compound; space group; case; functional; remark; result
Ti2Ir6B; P4/mmm; neutral Ir vacancy (13-fold site), 36-atom cell, from the pure elements; SevenNet-0 (machine-learned potential); -; defect formation energy 1.48 eV
ZrHf3C2N2; P4mm, #99; neutral hafnium vacancy (site 1 of 3), cell size N_atoms = 32; SCAN; doubtful; density of states within about 0.4 eV of the Fermi level 0.217 states/eV per atom
Mo2V; Cmcm, #63; -; GAM; -; density of states within about 0.2 eV of the Fermi level 0.531 states/eV per atom
Pb2BaI6; R-3m, #166; neutral barium vacancy, cell size N_atoms = 36; r²SCAN+D3(BJ); -; "net spin moment of the cell 1.985 μB; largest spin moment on one atom 0.179 μB"
Sn2Al3CoSc3; P-62m, #189; -; MACE-MPA-0 (machine-learned potential); -; lowest optical phonon at the zone centre (negative if imaginary) 109.0 cm⁻¹
barium cobaltite (BaCoO3); R-3m, #166; neutral cobalt vacancy (site 2 of 2), 30-atom host supercell, chemical potentials taken from the elemental phases; DFT (PBEsol); -; defect formation energy 4.12 eV
CaMg3C4O12; R32; P substituting for O (site 2 of 3), 1 in 24; DFT (LDA); doubtful: it includes the strain energy of another functional's geometry; substitution energy 7.59 eV
GaAlSc6Y2N10; C2, #5; -; hybrid DFT (HSE06); doubtful: the cell and its end members may not have kept one structure; energy of mixing from YSc3GaN5 and YSc3AlN5 in the Imm2 structure -1.870 meV/atom
A15 trimolybdenum silicide; -; niobium-for-silicon substitution, 25% Nb doping; HISS; -; density of states within about 0.4 eV of the Fermi level 0.399 states/eV per atom
Hg2Zn2Cd2S3Se3; Cm, #8; -; v2-sregTM; -; "onset of strong absorption (10 per μm) 2.307 eV; reflectance at 589 nm 24.51 %; refractive index at 589 nm 2.914; extinction coefficient at 589 nm 0.349; refractive index at 193 nm 1.857; extinction coefficient at 193 nm 1.693"
GaCo2Zr2; C2/m, #12; -; DFT (r2SCAN); -; volume 15.7 Å³ per atom
In2Ag2MgBa; P-3m1, #164; -; PET-OMat-S (machine-learned potential); -; "shear modulus (Hill average) 14.61 GPa; Young's modulus (Hill average) 39.03 GPa; elastic constant C11 72.37 GPa; elastic constant C12 46.04 GPa; elastic constant C13 19.39 GPa; elastic constant C33 55.23 GPa"
AlGaHf; P4/nmm, #129; (001) slab, film thickness 7.0 Å; MVS; -; work function 3.99 eV
AlGa3P2Sb2; P3m1, #156; -; DFT (PBEsol); -; "elastic constant C33 144.3 GPa; elastic constant C44 28.75 GPa; Poisson's ratio (Hill average) 0.265; Vickers hardness (empirical estimate) 5.286 GPa; longitudinal speed of sound in a polycrystal 4.866 km/s; transverse speed of sound in a polycrystal 2.751 km/s"
disilicon carbide (Si2C); I-4m2, #119; (100) slab, film thickness 4.9 Å; r²SCAN+rVV10; -; surface energy 2.02 J/m²
MgY2Sc; P4mm; neutral Y vacancy (next to 4 Sc and 8 Y), 32-atom cell; DFT (r2SCAN); -; density of states within about 0.4 eV of the Fermi level 1.354 states/eV per atom